Simulation summary

Within HSE06-D3(BJ)//r²SCAN+rVV10, a neutral N atom on C's site in H-covered diamond(110) (1.07 nm² cell) (remark: r2SCAN+rVV10 missed its lab check; a carrier lies partly on the slab's underside; its electronic state is in doubt; the deep dopant isn't neutral, so it depends on that reference) is found to have a segregation energy from the fifth atomic layer to the top atomic layer (negative if favourable) of -0.55 eV, a segregation energy from the fifth atomic layer to the second atomic layer (negative if favourable) of -0.14 eV, a segregation energy from the fifth atomic layer to the third atomic layer (negative if favourable) of -0.05 eV, a segregation energy from the fifth atomic layer to the fourth atomic layer (negative if favourable) of -0.01 eV and a segregation energy from the fifth atomic layer to the top atomic layer, with that site's H gone to the gas as ½ H2 (negative if favourable) of -2.58 eV.
Within r²SCAN, Se-doped InAlP2 (P4̅m2), 6.25% Se_P, 1.4×10²¹ cm⁻³ (ordered alloy, periodic dopants in charge state q = 0, undoped lattice parameters from r2SCAN, w/o SOC) (remark: the same calculation in HSE06 missed its lab check; the sampled k-points may miss some valleys) is found to have an optical effective mass (undoped host with as many electrons in jellium) of 0.445 m_e and a unscreened plasma energy (undoped host with as many electrons in jellium) of 2.05 eV.
Within PBEsol on r²SCAN+rVV10 geometries, a shorted capacitor of wurtzite Al0.67Sc0.33N (0001) on Mo(110) and under Ru(0001) (8 cation planes thick, ordered alloy with zigzag chains of the rarer cation, bcc Mo and hcp Ru strained to fit the film, abrupt single-domain model) (remark: not checked against measurements) is found to have a difference between the polarities in the two interfaces' mean electron barrier (polarized up minus down) of -0.10 eV.
Within r²SCAN ΔSCF on r²SCAN+rVV10 geometries, a C atom (bonded to O and 2 C; one of 2 alike) of intact adsorbed acetylacetone (enol) on ZnO(10-10) (wurtzite), fluorinated, 11.9 F per square nanometre (coverage 0.75 × 10¹⁴ cm⁻²) (remark: its lab check passed, but had no case like this; the surface is metastable, as it has a lower form; at best metastable, as a reacted form is lower; a bond of the surface opens; less sure, as electrons probably drifted into a level that the hole pulls down) is found to have a core-level C 1s binding energy (from the vacuum level of the adsorbate-free surface, calibrated to one measured line) of 293.86 eV.
Within r²SCAN ΔSCF on r²SCAN+rVV10 geometries, a C atom (in C8H10O2Ru; bonded to 2 H, C and Ru; one of 2 alike) of the adsorbed product of the step Ru(dmbd)(CO)3 → Ru(dmbd)(CO)2* + CO* (dmbd = 2,3-dimethylbutadiene) on adsorbate-free W(110) (coverage 0.88 × 10¹⁴ cm⁻²) (remark: not checked against measurements; the product may have lower forms) is found to have an initial-state part of the C 1s shift (relative to C bonded to 2 H, C and Ru in gaseous Ru(dmbd)(CO)3, after adding the adsorbate-free surface's work function) of 0.78 eV.
Within ωB97M-V/SMD//B3LYP-D4, the aqueous cleavage of the Ge-O bond of Ge(GeH3)2(OH)-OGeH3 (a cluster model of germanium's native oxide) by H3PO4 (3 further explicit waters, etchant at 1 mol/L, associative path) (remark: this method missed its lab check; the change with temperature is unreliable) is found to have a Gibbs energy barrier at 80 °C (largest rise from the reactants or any minimum reached first) of 51.5 kJ/mol, a log10 of the Eyring rate per bond in s⁻¹ (80 °C, 1 mol/L of etchant) of 5.2, a Gibbs energy barrier at 160 °C (largest rise from the reactants or any minimum reached first) of 69.0 kJ/mol and a log10 of the Eyring rate per bond in s⁻¹ (160 °C, 1 mol/L of etchant) of 4.6.
An O atom (neighbours Ga at 1.80 Å (which has 2 O), Ga at 1.87 Å (4 O), In at 2.24 Å (6 O); 2.74 Å from the defect) at an O vacancy holding one H (charge 0; as H on metal; the missing O was bonded to 2 In and 1 Ga; nearest metals Ga at 1.7 Å, In at 2.0 Å, In at 2.4 Å, Ga at 3.3 Å and Zn at 3.4 Å) in amorphous InGaZnO4 (cooled at 3 K/ps) was studied in r²SCAN (remark: a learned potential made the glass; it may ionize in a larger cell; this form is never the stable one in HSE06), where its net s spin on the atom (in its PAW sphere) equals 0.002 electrons and its net p spin on the atom (in its PAW sphere) equals 0.055 electrons.
NH2NH adsorbed on Mo(110) precovered with 2.7 N(CH3)2 per nm² (1.12 nm² cell) was studied in rev-vdW-DF2 (remark: this method missed its lab check on clean surfaces), where its formation energy (against NH3(g) and H2(g)) equals -0.15 eV and its change in adsorption energy from the clean surface (positive if weaker) equals 0.23 eV.